Task: estimate the PBE result for ordered Ge0.75Sn0.25 (R3m) (+3% uniaxial strain along [11-20], other dimensions held).
Answer: density of electronic states g(E) within roughly 0.2 eV on either side of the Fermi level 0.090 states/eV per atom, strain energy per atom 6.830 meV atom⁻¹ and uniaxial stress (tension positive) 2.734 GPa

Task: estimate the LDA result for sodium tin arsenide (NaSn2As2) (R-3m).
Answer: density of electronic states g(E) within roughly 0.2 eV on either side of the Fermi level 0.314 states/eV per atom

Task: estimate the PBE result for HgIn (R-3m) (on the lattice of TlIn).
Answer: density of electronic states g(E) within roughly 0.2 eV on either side of the Fermi level 0.498 states/eV per atom and average Fermi velocity 10.37 10⁵ m/s

Task: estimate the optB88-vdW result for NiAs-type MoN (P63/mmc).
Answer: density of electronic states g(E) within roughly 0.2 eV on either side of the Fermi level 0.492 states/eV per atom and average Fermi velocity 6.663 10⁵ m/s

Q: What does PBE give for WMoN2 (Pmm2) (+1.5% uniaxial strain along [100], other dimensions held)?
A: The density of electronic states g(E) within roughly 0.2 eV on either side of the Fermi level is 0.546 states/eV per atom, the average Fermi velocity is 5.219 10⁵ m/s, the strain energy per atom is 4.258 meV atom⁻¹ and the uniaxial stress (tension positive) is 8.834 GPa.

Task: estimate the PBEsol result for indium aluminum oxide (InAlO3) (Pm-3m).
Answer: density of electronic states g(E) within roughly 0.2 eV on either side of the Fermi level 0.285 states/eV per atom

Q: What does PBE give for lanthanum ruthenium aluminum oxide (La2RuAlO6) (P4/mmm) (at 16 GPa)?
A: The density of electronic states g(E) within roughly 0.2 eV on either side of the Fermi level is 0.327 states/eV per atom.

Q: What does PBEsol give for a two-dimensional crystal of cobalt ditelluride?
A: The density of electronic states g(E) within roughly 0.2 eV on either side of the Fermi level is 0.593 states/eV per atom.

Task: estimate the WC result for Ir2Ni2SiGe (P3m1).
Answer: density of electronic states g(E) within roughly 0.2 eV on either side of the Fermi level 0.639 states/eV per atom

Q: What does PBE give for the La-Au-Sn compound LaAuSn (P6_3mc) (on the lattice of LaAuGe) (remark: doubtful)?
A: The density of electronic states g(E) within roughly 0.2 eV on either side of the Fermi level is 0.242 states/eV per atom.

Task: estimate the PBEsol result for lutetium nickel silicide (LuNi2Si2) (I4/mmm) (-1% biaxial strain in the (001) plane).
Answer: density of electronic states g(E) within roughly 0.2 eV on either side of the Fermi level 0.633 states/eV per atom, strain energy per atom 1.957 meV atom⁻¹ and mean in-plane stress σ_∥ (positive = tensile) -2.090 GPa

Task: estimate the LDA result for H2CoO2 (P-3m1) (remark: doubtful: the average over energy may be far from the value at the Fermi level itself, and can even change the other way).
Answer: density of electronic states g(E) within roughly 0.2 eV on either side of the Fermi level 0.906 states/eV per atom

Task: estimate the LDA result for GeSi4C4Sn (P3m1).
Answer: density of electronic states g(E) within roughly 0.2 eV on either side of the Fermi level 0.096 states/eV per atom

Task: estimate the PBE result for ZrSSe (R3m) (remark: doubtful).
Answer: density of electronic states g(E) within roughly 0.2 eV on either side of the Fermi level 0.157 states/eV per atom

Q: What does PBE give for the In-Sn compound InSn5 (F222) (+2% biaxial strain in the (001) plane, other dimensions held)?
A: The density of electronic states g(E) within roughly 0.2 eV on either side of the Fermi level is 0.534 states/eV per atom, the strain energy per atom is 6.821 meV atom⁻¹ and the mean in-plane stress σ_∥ (positive = tensile) is 1.821 GPa.

Task: estimate the TPSS result for InGaNSb (R3m).
Answer: density of electronic states g(E) within roughly 0.2 eV on either side of the Fermi level 0.204 states/eV per atom

Q: What does PBEsol give for a sheet of ZrHfSe2Te2 (on the lattice of ZrTiSe2Te2) (remark: doubtful)?
A: The density of electronic states g(E) within roughly 0.2 eV on either side of the Fermi level is 0.238 states/eV per atom.

Q: What does PBEsol give for a two-dimensional crystal of ordered NiSe0.5Te0.5 (+1.2% uniaxial strain along a shortest lattice vector)?
A: The density of electronic states g(E) within roughly 0.2 eV on either side of the Fermi level is 0.892 states/eV per atom, the strain energy per atom is 0.407 meV atom⁻¹ and the uniaxial stress as force per unit width (positive for tension) is 0.513 N/m.

Task: estimate the PBE result for the Ti-In compound TiIn (P4/mmm).
Answer: density of electronic states g(E) within roughly 0.2 eV on either side of the Fermi level 0.845 states/eV per atom and average Fermi velocity 3.542 10⁵ m/s

Q: What does r²SCAN+rVV10 give for TaNb2CN2 (P3m1)?
A: The density of electronic states g(E) within roughly 0.2 eV on either side of the Fermi level is 0.382 states/eV per atom.

Q: What does PBEsol give for the Cu-Al compound CuAl7 (C2/m) (at 6 GPa)?
A: The density of electronic states g(E) within roughly 0.2 eV on either side of the Fermi level is 0.360 states/eV per atom.

Task: estimate the r²SCAN result for the K-Ir-In compound KIrIn (F-43m).
Answer: density of electronic states g(E) within roughly 0.2 eV on either side of the Fermi level 0.784 states/eV per atom and average Fermi velocity 3.215 10⁵ m/s

Q: What does r²SCAN give for the Ru-Pt compound RuPt (P-6m2) (+1.5% biaxial strain in the (11-20) plane)?
A: The density of electronic states g(E) within roughly 0.2 eV on either side of the Fermi level is 1.397 states/eV per atom, the average Fermi velocity is 3.613 10⁵ m/s, the strain energy per atom is 9.428 meV atom⁻¹ and the mean in-plane stress σ_∥ (positive = tensile) is 6.813 GPa.

Q: What does RPBE give for HfTa3C4 (Pm-3m) (+2% biaxial strain in the (111) plane)?
A: The density of electronic states g(E) within roughly 0.2 eV on either side of the Fermi level is 0.297 states/eV per atom, the strain energy per atom is 16.04 meV atom⁻¹ and the mean in-plane stress σ_∥ (positive = tensile) is 10.87 GPa.

Q: What does LDA give for the Co-Pt-Pd-Ru compound CoPtPdRu (Pmmm) (on the lattice of CoPtPdNi)?
A: The density of electronic states g(E) within roughly 0.2 eV on either side of the Fermi level is 1.647 states/eV per atom, the average Fermi velocity is 3.017 10⁵ m/s, the spin polarisation in the vicinity of the Fermi level is -14.44 % and the max. atomic spin moment m_s is 1.247 Bohr magnetons.

Q: What does PBE give for RuWO5 (I4mm) (+2.25% shear strain between [100] and [001])?
A: The density of electronic states g(E) within roughly 0.2 eV on either side of the Fermi level is 0.718 states/eV per atom and the max. atomic spin moment m_s is 0.001 Bohr magnetons.

Q: What does PBEsol give for the Pt-Cd-Pb compound Pt3Cd3Pb2 (Pmm2) (on the lattice of Pt3Cd3Sn2) (remark: doubtful)?
A: The density of electronic states g(E) within roughly 0.2 eV on either side of the Fermi level is 0.370 states/eV per atom.

Task: estimate the revTPSS result for the Ru-Ni compound RuNi (R-3m).
Answer: density of electronic states g(E) within roughly 0.2 eV on either side of the Fermi level 1.269 states/eV per atom and average Fermi velocity 3.743 10⁵ m/s

Q: What does PBE give for tungsten titanium oxide (WTiO4) (Cmmm) (+2% uniaxial strain along [001])?
A: The density of electronic states g(E) within roughly 0.2 eV on either side of the Fermi level is 0.666 states/eV per atom and the uniaxial stress (tension positive) is 4.791 GPa.

Q: What does PBEsol give for a two-dimensional crystal of HfPbTe2Se2?
A: The density of electronic states g(E) within roughly 0.2 eV on either side of the Fermi level is 0.365 states/eV per atom.

Q: What does PBEsol+D3(BJ) give for Hg2SbBr (P3m1) (on the lattice of Hg2BiBr)?
A: The density of electronic states g(E) within roughly 0.2 eV on either side of the Fermi level is 0.426 states/eV per atom and the average Fermi velocity is 6.184 10⁵ m/s.

Q: What does r²SCAN+rVV10 give for the W-Nb-Co compound WNbCo6 (P4/mmm)?
A: The density of electronic states g(E) within roughly 0.2 eV on either side of the Fermi level is 0.864 states/eV per atom.